First-principles data

compound; symmetry; case; functional; remark; result
amorphous In-Zn oxide (In:Zn = 2:1); -; O atom (neighbours Zn at 2.18 Å (which has 4 O), In at 2.21 Å (6 O), In at 2.23 Å (5 O), In at 2.28 Å (6 O)), defect-free, quenched sample 5, 1 eV broadening, energy scale calibrated to ZnO's measured peak; LAK with a full core hole on r2SCAN geometries; "such values missed their lab check; a learned potential made the glass"; "photon energy at which the O K-edge absorption cross section first reaches 0.25 Mb 531.12 eV; intensity-weighted mean energy of the O K-edge absorption (528–548 eV) 538.19 eV; O K-edge XAS peak position (1st of 3 peaks) 532.9 eV; hν at the 2nd of 3 O K-edge absorption maxima 538.2 eV; E_peak (O K-edge absorption, peak 3 of 3) 543.6 eV"
bare (111)-oriented iridium surface; -; "surface Ir atom (bonded to 9 Ir, and to I of the adsorbate; level with the adsorbate-free surface's top heavy atom; one of 5 alike) beside intact adsorbed TiI4, coverage 0.98 per nm²"; RPBE ΔSCF on r2SCAN+rVV10 geometries; "its lab check passed, but had no case like this; partly dissociated, with a bond stretched by over 18%; at best metastable, as a reacted form is lower"; "Ir 4f7/2 binding energy (referenced to the Fermi level, calibrated to one measured line) 60.47 eV; iridium 4f7/2 core-electron binding energy shift (ΔCEBE) from the same level in the substrate -0.33 eV"
intermediate minimum on the potential energy surface for the gas-phase ligand exchange WH3F3 + AlH3 → WH4F2 + AlH2F; -; singlet, with both the old and the new bonds; ωB97M-V//ωB97X-D3(BJ); not checked against measurements; ΔH(298 K) relative to separated reactants -172.6 kJ mol⁻¹
one H2O molecule on free-standing nanoporous monolayer h-BN (one six-atom ring removed, 6 rim atoms each terminated by one H); -; at the transition state for passing through; r2SCAN+rVV10; -; aperture expansion (mean in-plane nearest-neighbor displacement away from the guest) 0.09 Å
a-Al2O3-coated a-In3GaZn2O8; -; "Ga atom (bonded to 4 O at 1.81 to 1.91 Å; 3.0 Å from the defect's centre; 2.1 Å into the amorphous In3GaZn2O8 from the interface) at an O vacancy (charge +2; 0.6 Å into the amorphous In3GaZn2O8 from the interface) in a stack"; PBEsol ΔSCF on HSE06 geometries; "atoms' shifts narrowly missed their lab check; one small model of the interface; includes a wider rearrangement of the stack; atoms move off their sites"; "defect-induced shift in the Ga 2p binding energy of the same atom 0.07 eV; initial-state term of ΔEB(Ga 2p) relative to the same atom in the defect-free model 0.17 eV; core-hole screening contribution to the Ga 2p shift with respect to the same atom in the absence of the defect -0.10 eV"
clean Si0.5Ge0.5(100)-p(2×2) with buckled dimers; -; O atom (bonded to C, and to Si of the surface) of intact adsorbed HCOOH, coverage 0.82 per nm²; PBEsol ΔSCF on r2SCAN+rVV10 geometries; "not checked against measurements; one random arrangement of the alloy; less sure, as electrons probably drifted into a level that the hole pulls down"; O 1s core-level shift (CLS) from the line of O bound to C in gas-phase HCOOH -0.33 eV
amorphous In-Ga oxide (In:Ga = 1:5); -; hydroxyl's H at an O vacancy holding two H (charge +2); DFT-r2SCAN; "such values missed their lab check, which had only other elements; a learned potential made the glass; some sites include a lasting rearrangement of the glass"; "mean abs(C_Q) for ²H over 9 sites 0.217 MHz; minimum magnitude of the ²H quadrupolar coupling constant C_Q over 9 sites 0.166 MHz; magnitude of the ²H NQCC C_Q, highest of 9 sites 0.289 MHz; standard deviation (1σ) of the magnitude of the ²H quadrupolar coupling constant C_Q over 9 sites 0.040 MHz"
perovskite BaTiO3 with 1 Bi for Ba and 1 K for Ba in 8 formula units; -; lowest arrangement found, stress-free, space group Cm, pseudocubic axes a ≤ b ≤ c; r2SCAN+rVV10; "not checked against measurements; functionals give different space groups; the cell is polar, so this may be a frozen ferroelectric's response; includes local shifts around the defects"; ionic polarisation using formal charges 35.2 μC cm⁻²
a-InGaZnO (In:Ga:Zn = 1:2:1); -; "O atom (bonded to 2 Ga and 1 Zn; 3.34 Å from the defect) at an O vacancy (charge 0; the missing O was bonded to 2 In and 1 Ga; nearest metals Zn at 1.5 Å, Ga at 1.8 Å, In at 2.2 Å, In at 2.4 Å and In at 3.7 Å)"; LAK on r2SCAN geometries; "such values missed their lab check; a learned potential made the glass"; C_Q(¹⁷O) 4.64 MHz
CdTe; F-43m; interstitial H at the Te core of the 30° Shockley partial, Burgers vector 1/6⟨112⟩, line along ⟨110⟩, glide plane (111), lowest core structure found, one defect per 18.5 Å of line; DFT-r2SCAN; "this method missed its lab check in Si; includes the potential of a charged line, which depends on the cell"; "dislocation binding energy for a Fermi level 0.51 eV above the valence band maximum, positive if attractive 1.18 eV; dislocation binding energy for a Fermi level 1.12 eV above the valence band maximum, positive if attractive 0.97 eV"
cubic CdS; F-43m; Pb_Cd defect, with the pure elements as reservoirs; DFT-HSE06; not checked against measurements; "defect formation energy at mid-gap 1.21 eV; equilibrium charge state for a mid-gap Fermi level 0.00 e; charge-state +2 formation energy (EF at the VB maximum) -0.20 eV; charge-state +1 formation energy (EF at the VB maximum) 0.32 eV; charge-state 0 formation energy (EF at the VB maximum) 1.21 eV"
reaction in water in which the ClO⁻ anion oxidizes the Si–H bond of SiH3-H; -; 3 further explicit waters, etchant at 1 mol/L, multistep oxidation; LC-ωPBE-D3(BJ)/SMD//B3LYP-D4; "this method missed its lab check; no saddle was found, so a constrained structure stands in for it"; activation free energy from the separated reactants to the first transition state (Si–O bond formation) at 25 °C 61.8 kJ mol⁻¹
a-InGaO (In:Ga = 2:1); -; "H atom (neighbours In at 1.73 Å (which has 4 O); nearest O at 2.26 and 2.67 Å; H at 1.287 Å) at two interstitial H from a split H2 (charge 0; as one H on metal and a hydroxyl; the metals nearest to either H are In at 1.7 Å, Ga at 2.5 Å, In at 2.7 Å, In at 2.8 Å and In at 3.0 Å)"; DFT-r2SCAN; "such values missed their lab check, which had only other elements; a learned potential made the glass"; "²H quadrupole coupling constant C_Q 0.070 MHz; electric-field-gradient (EFG) asymmetry η 0.23"
diamond-cubic Ge; Fd-3m; Au on Ge's site, in its lowest form at each charge; DFT-HSE06; the spin is unsure; "ε(+1/0) − E_VBM at ΔV/V = -1.5% (hydrostatic) 0.074 eV; ε(+1/0) − E_VBM at ΔV/V = +1.5% (hydrostatic) 0.058 eV; CTL (+1/0) from the valence band edge at -1% strain, [110] uniaxial loading, most favourable orientation 0.074 eV; CTL (+1/0) from the valence band edge at +1% strain, [110] uniaxial loading, most favourable orientation 0.076 eV"
Zr at the Rh(111)/α-quartz SiO2(0001) coincidence interface with O-terminated SiO2; -; substituting on the most compressed Rh site, one solute atom per 0.81 nm², matched at 13:4 surface cells, rotated by 13.9°, SiO2 strained by -1.5% and -1.5%; DFT-r2SCAN; "not checked against measurements; an idealized interface, with no sites tried inside the SiO2"; segregation energy relative to a substitutional site in bulk Rh (negative = favorable segregation) -2.63 eV
cubic ZnS; -; Si_Zn defect; r2SCAN with HSE06 band edges; the host's gap may be too narrow; "(0/2+) transition level above the valence band 2.32 eV; (0/2+) transition level below the conduction band 1.05 eV"
the reaction cyclo[CH(SiI)CHCHCHCH]* → cyclo[CH(Si)CHCHCHCH]* + I* on Ni/Si-terminated NiSi(010) (axes b < a < c); -; -; optB88-vdW//rev-vdW-DF2; "the same calculation in rev-vdW-DF2 missed its lab check; the saddle has no imaginary mode on a rigid slab"; ETS − EIS, with the adsorbed reactant as initial state 0.34 eV
VSi2; P6_222; migration of the F interstitial, in the fastest direction, along [001], under 1 bar of F2, as if the solution stayed dilute and no compound formed; r2SCAN+rVV10 + harmonic transition-state theory on rescaled r2SCAN geometries and vibrations; "not checked against measurements; reaching this path from the most stable site may cost more"; "log10 P (permeability in atoms/m/s, T = 100 °C) -7.8; log10 P (permeability in atoms/m/s, T = 400 °C) 3.8; log10 P (permeability in atoms/m/s, T = 800 °C) 9.2"
HfZrO4; Pc; H_i-F_O, on the O site with 1 Hf + 2 Zr neighbours at a mean 2.11 Å, net spin 0 μB at charge +2 and 1 μB at charge +1; HISS; "one charge is never the lowest (negative U); the pair isn't bound at some charges"; "mass-weighted displacement ΔQ between charge states +2 and +1 1.76 amu^½ Å; peak atomic displacement for the +2/+1 charge-state pair 0.16 Å"
gaseous Ir(OAc)3; -; name: tris(acetato)iridium; binary-encounter-Bethe (BEB) theory on G0W0 levels//ωB97X-D3(BJ); not checked against measurements; "total ionisation cross section σ_ion for 70 eV electrons 30.5 Å²; total ionisation cross section σ_ion for 100 eV electrons 30.6 Å²; total ionisation cross section σ_ion for 200 eV electrons 25.5 Å²; total ionisation cross section σ_ion for 500 eV electrons 15.6 Å²; total ionisation cross section σ_ion for 1000 eV electrons 9.59 Å²"
Si; Fd-3m; decohesion at a (111) layer of interstitial nickel atoms, 1.95 Ni per nm² or 1 per 4 primitive cells of the plane, neutral cell, cut between atomic planes 2.36 Å apart, with Ni in the crystal before cleaving; DFT-r2SCAN; -; "net Bader charge of nickel -0.24 e; minimum Ni-Si distance 2.294 Å; expansion perpendicular to the sheet 0.02 Å"
α-cristobalite SiO2(101) surface with 4.9 single silanol groups per nm²; -; band of the Si-O stretch of OH bonded to Si and Y (one mode per cell) at the reacting site after the step Y-O-H* + HfCl4 → Y-O-HfCl3* + HCl (earlier: YCp3 binds at O-H and loses Cp as CpH, then H2O replaces the grafted group's Cp with OH, releasing CpH (twice)), 1.6 nm² cell; DFT-PBEsol; "not checked against measurements; another conformer than in r2SCAN+rVV10; one OH had gained or lost an atom beforehand, which the equation doesn't show; the product may have lower forms"; absolute IR intensity A per cell (E-field perpendicular to the surface) 7.6 km/mol
C replacing O near the interface of an amorphous Al2O3 layer on amorphous InGaZnO4; -; 6.3 Å into the amorphous InGaZnO4 from interface 2; DFT-HSE06; "one site in one model; one charge is only metastable; the defect moves or rebonds away from this site; includes a wider rearrangement of the stack; an unsure charge correction; its depth differs with its charge; this method missed its lab check"; thermodynamic transition level ε(+6/+4) relative to the valence band maximum of amorphous InGaZnO4 5.14 eV
TiN(001)/HfO2(010)/TiN(001) heterostructure with HfO2 in the monoclinic phase; -; "O atom (bonded to 3 Hf at 1.97 to 2.78 Å; 3.0 Å from the defect's centre; 4.5 Å into the monoclinic HfO2(010) from the electrode's outer plane) at interstitial O (4.1 Å into the monoclinic HfO2(010) from the electrode's outer plane) in a stack"; r2SCAN ΔSCF; "atoms' shifts narrowly missed their lab check; one small model of the interface; the stack has a lower, rebuilt form; includes a wider rearrangement of the stack; atoms move off their sites"; defect-induced shift in the O 1s binding energy of the same atom -0.79 eV
gaseous Mo(OAc)3; -; name: tris(acetato)molybdenum; binary-encounter-Bethe (BEB) theory on G0W0 levels//ωB97X-D3(BJ); not checked against measurements; "total ionisation cross section σ_ion for 70 eV electrons 28.6 Å²; total ionisation cross section σ_ion for 100 eV electrons 28.8 Å²; total ionisation cross section σ_ion for 200 eV electrons 24.0 Å²; total ionisation cross section σ_ion for 500 eV electrons 14.7 Å²; total ionisation cross section σ_ion for 1000 eV electrons 9.07 Å²"
NbC; Fm-3m; K diffusion by exchange with a vacancy, on Nb's site, paired with a vacancy of Nb; RPBE on r2SCAN geometries; "not checked against measurements; the ideal crystal is unstable in this method; an upper bound; activation energies built on it missed their lab check"; "Em (3D) 4.29 eV; highest transition-state energy among the impurity hops, referenced to the ground-state impurity–vacancy complex 3.18 eV"
a-InGaZnO (In:Ga:Zn = 1:3:6); -; "Zn atom (with a share of the trapped electrons; neighbours O at 1.85, 1.85 and 1.99 Å; nearest metal Ga at 2.83 Å; 2.65 Å from the defect) at an O vacancy (charge 0; the missing O was bonded to 4 Zn; nearest metals Zn at 1.6 Å, Zn at 1.8 Å, Zn at 1.9 Å, Zn at 2.6 Å and Ga at 3.5 Å)"; HSE06 on r2SCAN geometries; "such values missed their lab check; a learned potential made the glass"; "electric quadrupole interaction constant C_Q(⁶⁷Zn) 50.1 MHz; electric-field-gradient (EFG) asymmetry η 0.89"
non-crystalline HfAl2O5; -; reaction Hf-O + H2 → Hf-H + H-O of one molecule with one Hf-O bond, at one 2.07 Å bond picked for a low product, with the attacked Hf bonded to 7 O, and the leaving O to 2 Al and 1 Hf at angles of 103° and 104° to the bond, in the product; r2SCAN+rVV10; "a learned potential made the glass; other bonds change too; the attacked bond doesn't fully break"; "Bader charge on the attacked Hf atom 2.55 e; Bader charge on the leaving O atom -1.42 e; QTAIM charge of the molecule's attacking H atom -0.62 e; Bader charge on the transferred H atom 0.65 e"
amorphous In-Zn oxide (In:Zn = 1:2); -; "Zn atom (bonded to 4 O; 3.75 Å from the defect) at an O vacancy holding one H (charge +1; as H on metal; the missing O was bonded to 3 In and 2 Zn; nearest metals Zn at 1.9 Å, In at 2.1 Å, In at 2.5 Å, In at 2.7 Å and Zn at 2.7 Å)"; LAK on r2SCAN geometries; "such values missed their lab check; a learned potential made the glass"; electric quadrupole interaction constant C_Q(⁶⁷Zn) 23.4 MHz
a-InGaZnO (In:Ga:Zn = 10:1:1); -; "O atom (bonded to 3 In; 2.97 Å from the defect) at interstitial H (charge -1; as H on metal; nearest metals In at 1.8 Å, Ga at 2.3 Å, In at 2.9 Å, In at 2.9 Å and In at 3.7 Å)"; DFT-r2SCAN; "such values missed their lab check; a learned potential made the glass; usually not the lowest form at this charge"; "C_Q(¹⁷O) 4.40 MHz; electric-field-gradient (EFG) asymmetry η 0.56"
CH3CH2O on N(CH3)2-precovered Mo(110) (4.5 N(CH3)2/nm²); -; 1.12 nm² cell; optB88-vdW//rev-vdW-DF2; "the same calculation in rev-vdW-DF2 missed its lab check on clean surfaces; the layer rearranges into a higher form than its reference, and a lower one may exist"; "E_f [CH4(g)/H2O(g)/H2(g) reference] 0.26 eV; weakening of adsorption relative to the clean surface (positive if weaker) 0.52 eV"
amorphous MgAl2O4; -; one H2 molecule, at one cell's bottleneck, in a ring of 4 Al, 1 Mg and 5 O atoms, centred 1.55 Å from the nearest atom of the undisturbed glass, closest contact H to O 1.89 Å, at the transition state; r2SCAN+rVV10; a learned potential made the glass; "maximum guest harmonic frequency in the frozen-host approximation 4340 1/cm; 2nd highest harmonic frequency of the guest (host atoms fixed) 1110 1/cm; 3rd highest guest harmonic frequency in the frozen-host approximation 640 1/cm; 4th largest harmonic wavenumber of the guest species with the host immobilized 610 1/cm; 5th largest harmonic wavenumber of the guest species with the host immobilized 460 1/cm"